r²SCAN gives Ba2Bi2Nb3O12 (space group I4/mmm) an E_form of -2.64 eV/atom.